First-principles data

Formula, System, Method, Remark, Result
a 6-atom Ru cluster on α-cristobalite SiO2(101) with 4.9 NH2 per nm², lowest flat-lying form, r2SCAN+rVV10, "an atom lies within the surface; the flat form may be barely stable, or a saddle; the surface is metastable, as it has a lower form; the flat form isn't level", "min. d(Ru–Ru), intracluster 2.22 angstrom; closest contact with a surface N atom 2.02 angstrom; Σq_Bader over the cluster atoms 0.15 e; Hirshfeld net spin population N↑ − N↓ of the cluster 5.8 μB; adhesion energy of the cluster to the support, without cluster relaxation energy (positive = attractive) 2.89 eV"
(001)-oriented polar orthorhombic HfO2 (space group Pca2_1) between short-circuited (110)-oriented molybdenum electrodes, "8 cation planes thick, bcc Mo strained to fit the film, abrupt single-domain model, polarization counted from cubic fluorite, with 1/2 H added for each outermost cation at its top interface, at the bottom electrode", PBEsol with a finer k-mesh on r2SCAN+rVV10 geometries, the same calculation in r2SCAN+rVV10 missed its lab check; includes any change in the interface's bonding, electron barrier with polarization pointing away from the electrode minus that with it pointing toward the electrode -0.45 eV
Y-doped polar orthorhombic HfO2 (Pca2₁) with Y on 6.25% of cation sites and charge-compensating vacancies on 1.56% of O sites, "(111) film at -2% biaxial strain, one quasi-random Hf30Y2O63 cell", PBEsol, not checked against measurements, computed band-gap energy (counting any defect levels) 3.36 eV
low-density amorphous InGaZnO4 (5.53 g/cm³), "In atom (bonded to 5 O; 3.69 Å from the defect) at two interstitial H from a split H2 (charge 0; as one H on metal and a hydroxyl; the metals nearest to either H are Zn at 1.7 Å, Zn at 1.7 Å, Zn at 2.3 Å, Ga at 2.4 Å and Ga at 2.6 Å)", LAK on r2SCAN geometries, "such values missed their lab check, which had only other elements; a learned potential made the glass", ¹¹⁵In NMR quadrupolar coupling parameter C_Q 158 MHz
Si, "S–Zn defect pair (S_Si–Zn_Si), charge +1, spin 1/2, about Cs symmetry, nucleus: Si with 4 Si at 2.36 to 2.37 Å, 3.83 Å from the atom with the most spin, mean of 2 alike", r2SCAN on HSE06 geometries, probably depends on the cell's size, Voronoi spin population of the atom 0.026 electrons
baddeleyite (ZrO2), "Si–Y defect pair (Si_Zr–Y_Zr), charge 0, spin 1/2, about C1 symmetry, nucleus: Zr with 7 O at 2.05 to 2.31 Å, 2.12 Å from the atom with the most spin", DD-PBE0 on HSE06 geometries, "a lower, rearranged state exists", e²qQ/h (⁹¹Zr) -29.0 MHz; Voronoi spin population of the atom -0.015 electrons
Al(CH3)2Cl adsorbed on Al/Ni-terminated NiAl(110) precovered with 3.0 Me-amd per nm², "1.64 nm² cell, Me-amd: N,N'-dimethylacetamidinate", optB88-vdW//rev-vdW-DF2, the same calculation in rev-vdW-DF2 missed its lab check on clean surfaces, adsorption energy ΔE_ads (exothermic negative) -0.63 eV
the reaction (Cp)* → cyclo[CCHCHCHCH]* + H* on Al-terminated RuAl(100) precovered with 3.7 I per nm², 1.07 nm² cell, r2SCAN+rVV10//rev-vdW-DF2, not checked against measurements, energy of reaction with all species adsorbed separately 0.57 eV